First-principles data

IrB [No. 129] by r2SCAN -> density of states at the Fermi level with spin-orbit coupling 0.29 per eV per atom, binding energy per atom relative to free atoms (SOC included) 6.50 eV per atom
Y2TeSe [R3m] by r2SCAN+rVV10 -> density of states at the Fermi level with spin-orbit coupling 0.10 per eV per atom
Mg3Au2Zn2 [No. 65] by r2SCAN -> density of states at the Fermi level with spin-orbit coupling 0.28 per eV per atom
TaRu2Au [No. 123] by r2SCAN -> density of states at the Fermi level with spin-orbit coupling 0.50 per eV per atom
Ta2FePt9 [P4/mmm] by r2SCAN -> density of states at the Fermi level with spin-orbit coupling 0.19 per eV per atom, binding energy per atom relative to free atoms (SOC included) 6.06 eV per atom
Mn2PtTe6 [No. 162] by r2SCAN+rVV10 -> density of states at the Fermi level with spin-orbit coupling 0.36 per eV per atom
Ba3Ag3Sn8 [C2/m] by r2SCAN -> density of states at the Fermi level with spin-orbit coupling 0.31 per eV per atom
TaCrGe [No. 62] by r2SCAN -> density of states at the Fermi level with spin-orbit coupling 0.20 per eV per atom
CrAuAl2 [No. 123] by r2SCAN -> density of states at the Fermi level with spin-orbit coupling 0.33 per eV per atom
Tl2Ba4Cu2HgO10 [No. 139] by r2SCAN -> density of states at the Fermi level with spin-orbit coupling 0.04 per eV per atom
NiPtCu [No. 44] by r2SCAN -> density of states at the Fermi level with spin-orbit coupling 0.76 per eV per atom, binding energy per atom relative to free atoms (SOC included) 4.61 eV per atom
Zr4CoIr [No. 97] by r2SCAN -> density of states at the Fermi level with spin-orbit coupling 0.95 per eV per atom, binding energy per atom relative to free atoms (SOC included) 6.01 eV per atom
Hf6MoPt [No. 139] by r2SCAN -> density of states at the Fermi level with spin-orbit coupling 1.05 per eV per atom
Y3Zn9Sn2 [No. 71] by r2SCAN -> density of states at the Fermi level with spin-orbit coupling 0.36 per eV per atom
Hg2SnI2 [No. 65] by r2SCAN+rVV10 -> density of states at the Fermi level with spin-orbit coupling 0.08 per eV per atom
K4Ac3PaSe8 [No. 166] by r2SCAN+rVV10 -> density of states at the Fermi level with spin-orbit coupling 0.32 per eV per atom